Computed values

With r2SCAN meta-GGA, we obtain for La3Ga4Al2 in C2/m a lightness (L*) of 73, a color coordinate a* of 2, a CIELAB b* (+ yellow, − blue) of -3 and a C* value in CIELAB color space of 4.
Calculations on Nb2Mg2O7 in C2/m, monoclinic with r2SCAN meta-GGA yield an average QTAIM charge of Mg of 1.78 e, an average QTAIM charge of Nb of 2.80 e and an average QTAIM charge of O of -1.31 e.
Calculations on Na2Mn(SO4)2·4H2O in P21/c, monoclinic with r²SCAN+U yield a mean Na Bader volume of 8.8 Å^3, a mean Mn Bader volume of 10.2 Å^3, a mean H Bader volume of 1.7 Å^3, a mean S Bader volume of 3.6 Å^3 and a mean O Bader volume of 17.0 Å^3.
With r2SCAN meta-GGA, we obtain for VTiSb in I4/mmm, tetragonal a volume per atom of 17.9 A^3/atom.
Calculations on FeHfH3 in Cmcm, orthorhombic with r2SCAN meta-GGA yield a theoretical E_g (direct) of 0.52 eV and a theoretical E_gap with SO coupling of 0.16 eV.
Calculations on Sc2MgFeC in P4/mmm with r2SCAN meta-GGA yield a magnetic moment per atom of 0.00 μ_B/atom.
With r2SCAN meta-GGA, we obtain for In4Y3Ca in R-3m, rhombohedral an Y 4d PDOS per atom integrated over occupied states of 2.1, an occupied Y 4d band center relative to the Fermi level of -2.09 eV, an In 5s PDOS per atom integrated over occupied states of 1.3, an occupied In 5s band center relative to the Fermi level of -5.85 eV, an In 5p PDOS per atom integrated over occupied states of 2.3 and an occupied In 5p band center relative to the Fermi level of -2.17 eV.
Calculations on CdHgAsBr in Pmma, orthorhombic with r²SCAN+SOC yield a spin splitting ΔE_VB of 0.00 meV, a k-linear spin-splitting coefficient of the valence band of 0.00 eV Å, a conduction-band spin splitting of 0.00 meV and a conduction-band spin-splitting coefficient α of 0.00 eV Å.